Computed values

DFT (r2SCAN) run on bismuth orthoborate (BiBO₃) [Pnma] finished: E_form = -1.94 eV/atom
DFT (r2SCAN) run on K8HfTi3O12 [Amm2] finished: magnetic moment = 0.00 μB per atom
r2SCAN+rVV10 run on NO₅P [Pnma] finished: magnetic moment = 0.00 μB per atom
hybrid DFT (HSE06) run on TiGeO4 [Cmmm] finished: theoretical direct band gap = 2.90 eV